Simulation summary

When neutral Vac(Sn) in Mg-Ir-Rh-Sn compound Mg3Ir2RhSn3 (No. 189) (periodic cell with 27 atoms) is calculated with DFT-HSE06, the density of states within about 0.4 eV of the Fermi level is 0.387 states/eV per atom.
When the (110) surface of IrCoGe2 (P4/mmm) (8.2 Å film) is calculated with PBEsol+DMFT, the largest lasting moment of a d shell in the paramagnet is 0.341 μB, the largest instantaneous moment of a d shell is 1.429 μB and the mass enhancement of the quasiparticles is 1.307.
We ran DFT-r2SCAN on Mn(Ti) (site 2 of 3) in Ti-Pt compound Ti4Pt3 (No. 148) (site fraction 1/16) (remark: doubtful: the cells may be in different spin or electronic states, so their differences needn't come from the stated change) and found that its lattice constant a is 11.98 Å, its lattice constant c is 5.377 Å, its mean distance from the doped site to its 14 nearest neighbours is 2.899 Å and its change in volume per atom is 0.335 %.
We ran DFT-r2SCAN on the La-Zn-Ag compound La2Zn7Ag (No. 38) and found that its mean distance from Ag to its 5 nearest neighbours is 2.618 Å.
We ran DFT-r2SCAN on a neutral H interstitial in Zr4C2NO (R-3m) (32-atom cell) and found that its density of states within about 0.4 eV of the Fermi level is 0.288 states/eV per atom.
When the (010) SnGeTe2 surface (No. 8) (6.4 Å thick layer) is calculated with SevenNet-l3i5 (machine-learned potential), the surface energy is 0.33 J/m².
When the (101) surface of Sr8Ag (I4/mmm) (8.4 Å film) is calculated with r2SCAN+rVV10+SOC, the work function is 2.55 eV.
When the Ta-V-Cr-Ga compound Ta5VCrGa (No. 25) is calculated with DFT-PBEsol, the density of states within about 0.4 eV of the Fermi level is 0.873 states/eV per atom, the spin polarisation near the Fermi level is -8.22 %, the shear modulus (Hill average) is 89.62 GPa, the Young's modulus (Hill average) is 233.5 GPa, the highest zone-centre vibration of the computed cell is 300.4 cm⁻¹ and the largest spin moment on one atom is 0.980 μB.
We ran DFT-HSE06 on the (100) surface of lanthanum cobalt nickel phosphide LaCoNiP2 (No. 119) (7.6 Å thick layer) and found that its density of states within about 0.2 eV of the Fermi level is 0.235 states/eV per atom, its spin polarisation near the Fermi level is 47.08 % and its largest spin moment on one atom is 1.704 μB.
When neutral Vac(Ti) in strontium calcium titanium oxide SrCaTi2O6 (No. 121) (periodic cell with 40 atoms) is calculated with DFT-r2SCAN, the net spin moment of the cell is 4 μB and the largest spin moment on one atom is 0.408 μB.
When a neutral H interstitial in Hf2Zr3Sb3 (P63/mcm) (32-atom cell, from the pure elements) is calculated with r2SCAN+D3(BJ)-ATM, the defect formation energy is -0.94 eV.
We ran DFT-PBEsol on Ir(Co) (next to 4 Co and 8 Pt) in Fe-Co-Pt compound FeCo3Pt4 (No. 139) (site fraction 1/12) and found that its density of states within about 0.4 eV of the Fermi level is 1.070 states/eV per atom, its spin polarisation near the Fermi level is -44.42 % and its largest spin moment on one atom is 3.082 μB.
We ran DFT-r2SCAN on neutral Rh(Pd) (site 2 of 3) in Ca-Rh-Pd compound Ca4RhPd3 (No. 123) (supercell size: 32 atoms, reference: pure elements) and found that its defect formation energy is 0.75 eV.
When Ce2Si7 (Cmmm) is calculated with mBEEF, the density of states within about 0.2 eV of the Fermi level is 0.819 states/eV per atom.
We ran DFT-PBEsol on neutral Pd(Se) in a sheet of palladium(II) selenite (PdSeO3) (supercell size: 40 atoms, reference: pure elements) and found that its defect formation energy is 3.04 eV.
When a neutral Mo vacancy in Ta4MoCr (P4/mmm) (24-atom cell, from the pure elements) is calculated with DFT-PBEsol, the defect formation energy is 2.94 eV.